| Crystal | Space group | Method | Bulk modulus [GPa] | measured |
|---|---|---|---|---|
| GeSn2S6 | R-3 | HSE06+D3(BJ) | 45 | - |
| BaMg6Al2 | P4/mmm | PBEsol | 39 | - |
| Cu2SnS2Se | Cmc2_1 | PBEsol | 73 | - |
| ordered Sn0.3Si0.7 | Imm2 | PET-MAD-S 1.6 (machine-learned potential) | 69 | - |
| Ca2AuPd | P4/mmm | PBEsol | 60 | - |
| LiTlTiF6 | P312 | PBEsol | 29 | - |
| Si5C3Sn2 | Imm2 | SevenNet-l3i5 (machine-learned potential) | 58 | - |
| PbCl2-type calcium difluoride | - | PET-OMAD-S (machine-learned potential) | 76 | bulk modulus 74.5 GPa (PbCl2 type) |
| Bi2Sb2SeSTe4 | P2/m | PET-OMat-S+D3(BJ) (machine-learned potential) | 35 | - |
| BaSrRh2Co2As4 | C222 | PET-OMat-S (machine-learned potential) | 69 | - |
| CaPdZnGe | R3m | PET-MAD-S 1.6 (machine-learned potential) | 66 | - |
| ordered GaP0.6As0.4 | Imm2 | GFN1-xTB (tight binding) | 64 | - |
| CdAg2TiS4 | I-4 | PBEsol | 66 | - |
| CaBiS2Cl | C2/m | SevenNet-l3i5 (machine-learned potential) | 24 | - |
| Zr3PtNi2Zn3 | P-62m | PBEsol | 152 | - |
| CaWSe4 | I4_1/a | PET-OMAD-S (machine-learned potential) | 37 | - |
| TaS4 | P4/mcc | PBEsol | 75 | - |
| TaAsO5 | P4/nmm | PBEsol | 138 | - |
| CsCdP | P63/mmc | PBEsol | 32 | - |
| In2GaAlP3Bi | Cm | LDA | 66 | - |
| Mg6In2O | P4/mmm | HSE06 | 52 | - |
| Li2AgAuTiS4 | I222 | PBEsol | 36 | - |
| Ca3AlO | Pm-3m | PBEsol | 54 | - |
| Ga2AlBN4 | P-42m | PET-OMat-S (machine-learned potential) | 209 | - |